Computed values

With evGW0@r2SCAN, we obtain for MgCdHg2Se4 (No. 121) a calculated smallest direct gap of 0.995 eV.

Calculations on Ca2SiSe5 (Cm) with HISS yield a calculated smallest direct gap of 1.948 eV and a hole mass (harmonic mean over directions) of 0.647 m_e.

With SCAN0, we obtain for BaP4 (No. 14) a calculated smallest direct gap of 1.745 eV.

With LC-ωPBE, we obtain for In2Sc3N5 (C2/m) (on the lattice of Y2Sc3N5) a calculated smallest direct gap of 7.297 eV.

Calculations on zinc orthotitanate (Zn2TiO4) (No. 12) with HSE06 yield a calculated smallest direct gap of 4.039 eV. As measured, Zn2TiO4 (cubic inverse spinel, Fd-3m) has an optical gap of 3.56 eV (direct Tauc plot, phase assigned within multiphase powder, diffuse reflectance Tauc plot).

Calculations on InSnI2Br (No. 8) with HSE06 yield a calculated smallest direct gap of 1.909 eV.

With HSE06, we obtain for Sc2CaSnO6 (No. 146) a calculated smallest direct gap of 5.443 eV.

Calculations on Mg2ZnSeTe2 (No. 119) with r2SCAN yield a calculated smallest direct gap of 2.108 eV.

Calculations on In2GeTe (No. 122) (+1.6% biaxial strain in the (001) plane) with HSE06 yield a calculated smallest direct gap of 0.324 eV.

With HSE06, we obtain for YSi2TaO8 (No. 119) a calculated smallest direct gap of 5.227 eV.

Calculations on Rh2O3(II)-type indium(III) oxide with optB86b-vdW yield a calculated smallest direct gap of 0.881 eV. Experimentally, In2O3 (bixbyite, Ia-3) has an optical gap of 3.71 eV.

With LDA, we obtain for TlInSeCl6 (I-4) (-2.4% uniaxial strain along [001]) a calculated smallest direct gap of 1.873 eV.

Calculations on CaTa2O6 (C2/m) with PBE0 yield a calculated smallest direct gap of 6.482 eV.

With DSH, we obtain for CsRbPb2Cl6 (Pmn21) (on the lattice of CsRbPb2Br6) a calculated smallest direct gap of 5.985 eV.

With HSE06, we obtain for LuScAu2O6 (P2/m) (+4.5% biaxial strain in the (100) plane, other dimensions held) a calculated smallest direct gap of 1.674 eV, an energy relative to the unstrained cell of 63.91 meV/atom and a mean in-plane stress, positive in tension of 15.35 GPa.

With HSE06, we obtain for Cu2HgGeSe2Te2 (No. 42) (+1.6% biaxial strain in the (010) plane, other dimensions held) (remark: doubtful) a calculated smallest direct gap of 0.350 eV.